Computed values

Compound  Symmetry  Case  Method  Remark  ΔE_sub [eV]
Ni3Si3Y  I4/mmm  copper on the nickel site (5-fold site), 1 out of 12  rMS-RPBEl  doubtful: it includes the strain energy of another functional's geometry  1.0
SnSb4Se7  P21/m  Al substituting for Sn, 1 in 4  HSE06  doubtful: it includes the strain energy of another functional's geometry  -0.1
Zr2PdNiCu2Ga2  P-4m2  Al substituting for Ga, 1 in 8  HSE06  -  -0.2
ditantalum silicide (Ta2Si)  I4/mcm  silver on the tantalum site, 1 out of 16  PET-MAD-S 1.6 (machine-learned potential)  -  2.6
BPd4Pt2  Fddd  indium on the palladium site, 1 out of 16  BEEF-vdW  doubtful: it includes the strain energy of another functional's geometry  -1.0
chalcopyrite AgGaS2  I-42d  Nb substituting for Ga, 1 in 8  HSE06  -  0.6
In2MoPt9  P4/mmm  zinc on the platinum site (site 3 of 4), 1 out of 18  PBEsol  -  0.0
Cd4S7Zn3  Imm2  antimony on the sulfur site (site 4 of 7), 1 out of 14  MACE-MPA-0 (machine-learned potential)  -  2.3
CuInS3Sr  Cmcm  bromine on the sulfur site (5-fold site), 1 out of 18  r2SCAN  -  0.3
L12 CrPt3  -  niobium on the chromium site, 1 out of 8  r2SCAN-L  doubtful: it includes the strain energy of another functional's geometry  -1.9
Cd3SnS4  P4/mmm  P substituting for S (next to 5 Cd and 1 Sn), 1 in 16  r2SCAN  doubtful  1.4
CuHf5Sb3  P63/mcm  bismuth on the antimony site, 1 out of 12  PBEsol  -  1.0
Hf3Ge2  P4/mbm  Fe substituting for Ge, 1 in 12  MACE-MPA-0 (machine-learned potential)  -  1.6
Nb2Ni  I4/mcm  molybdenum on the niobium site, 1 out of 16  PBEsol  -  0.3
In3N2P  P1  O substituting for N (site 3 of 4), 1 in 8  r2SCAN+D3(BJ)-ATM  -  -2.3
CdMg2O4Zn  Pm  silver on the cadmium site (site 1 of 2), 1 out of 4  PET-OMat-S (machine-learned potential)  -  2.6
Pd2Ge  P31m  Li substituting for Pd (11-fold site), 1 in 18  rev-vdW-DF2  doubtful: it includes the strain energy of another functional's geometry  -0.4
Mg2Rh3W  P4/mmm  gold on the rhodium site (next to 8 Mg and 4 Rh), 1 out of 12  PBEsol  -  -0.6
keatite (SiO2)  P43212  Ga substituting for Si (site 1 of 2), 1 in 12  AM05  doubtful: it includes the strain energy of another functional's geometry  5.2
As5In8P3  Cm  mercury on the indium site (site 6 of 6), 1 out of 16  HSE06  doubtful: it includes the strain energy of another functional's geometry  1.7
AgBaTe3Y  Cmcm  arsenic on the tellurium site (3-fold site), 1 out of 18  HSE06  doubtful  2.0
Ir3Ru  C2/m  gold on the iridium site (site 3 of 3), 1 out of 24  SevenNet-l3i5 (machine-learned potential)  -  1.2
InLa2Rh2  P4/mbm  yttrium on the lanthanum site, 1 out of 12  PBEsol  -  -0.1
Au2Nb3  I4/mmm  lithium on the gold site, 1 out of 10  HSE06  -  0.5
Pt3Rb2Se4  Fmmm  potassium on the rubidium site, 1 out of 8  PET-MAD-S 1.6 (machine-learned potential)  -  0.2
InPd  Pm-3m  gallium on the palladium site, 1 out of 16  HSE06  doubtful  2.1
Al2In3PSb4  Cm  gallium on the indium site (site 2 of 3), 1 out of 9  r2SCAN  -  0.0
Zr4PN2  Cmcm  O substituting for N, 1 in 8  r2SCAN+D3(BJ)  -  -1.4
C2TaZr  R-3m  vanadium on the zirconium site, 1 out of 8  r2SCAN  -  1.8
Ba4I4Po  C2/m  sulfur on the iodine site (5-fold site), 1 out of 12  r2SCAN+SOC  doubtful: it includes the strain energy of another functional's geometry  -1.3
InAlSb2  Pm  Sn substituting for In (site 3 of 3), 1 in 12  PET-OMAD-S+D3(BJ) (machine-learned potential)  -  0.1
Sr3NBi  Pm-3m  As substituting for N, 1 in 7  SCAN+rVV10  doubtful: it includes the strain energy of another functional's geometry  0.6